Simulation summary

Formula; Space group; Method; Result; expt.
RbC3O3N7; Pca21; DFT-r2SCAN; "pressure coefficient of the band gap dE_g/dP -47.0 meV/GPa; calculated hydrostatic deformation potential of the gap (dE_g/dlnV) 0.75 eV; calculated a_V (lowest direct gap) 0.74 eV; bulk modulus 16.0 GPa"; -
Ni4Sb3As; P-6m2; DFT-r2SCAN; "Fermi-level DOS projected onto Ni 3d orbitals (per eV per Ni atom) 0.48; Fermi-level DOS projected onto Sb 5s orbitals (per eV per Sb atom) 0.076; Fermi-level DOS projected onto Sb 5p orbitals (per eV per Sb atom) 0.31; Fermi-level DOS projected onto As 4s orbitals (per eV per As atom) 0.072; Fermi-level DOS projected onto As 4p orbitals (per eV per As atom) 0.38"; -
WTe4Cl; P-1; r2SCAN+rVV10; heat of formation -0.25 eV atom⁻¹; -
KTlPb2Br6; R3; DFT-HSE06; calculated VBM–CBM gap 3.26 eV; -
Sc4GeTeSe2; P2/m, monoclinic; DFT-r2SCAN; "distance between the nearest scandium and germanium atoms 2.69 Å; distance between the nearest scandium and selenium atoms 2.69 Å; distance between the nearest scandium and tellurium atoms 2.88 Å"; -
Mg2Rb2SeS2; C2/m, monoclinic; r2SCAN+rVV10; "distance between the nearest magnesium and selenium atoms 2.48 Å; distance between the nearest magnesium and sulfur atoms 2.49 Å; distance between the nearest rubidium and selenium atoms 3.32 Å"; -
SnBaB12; Fm-3m, cubic; DFT-r2SCAN; calculated direct gap E_g,dir with spin-orbit coupling included 0.51 eV; -
Ga7S10; R32, rhombohedral; r2SCAN shifted to the HSE06 gap; "ordinary-ray index of refraction at a wavelength of 589 nm 2.39; refractive index at 589 nm for light polarized along c 2.42"; -
In3PtPd12; P4/mmm, tetragonal; DFT-r2SCAN; g(E_F) 0.94 per eV per atom; -
C10H9ClN2O; P-1, triclinic; r2SCAN+rVV10; calculated minimum direct energy gap 3.24 eV; -
C3H5BrN2O; P2_1/c, monoclinic; r2SCAN+rVV10; heat of formation -0.19 eV atom⁻¹; -
PbTiO3; Imma; DFT-r2SCAN; "E_hull 29 meV atom⁻¹; energy of cohesion 5.72 eV atom⁻¹; calculated density 8.26 g/cm3; E_form (SOC) -2.445 eV atom⁻¹"; "PbTiO3 (P4mm): density = 7.78 g/cm³ (ceramic); PbTiO3 (distorted CaTiO3 type, P4mm): formation enthalpy = -286.5 kcal/mol (298 K)"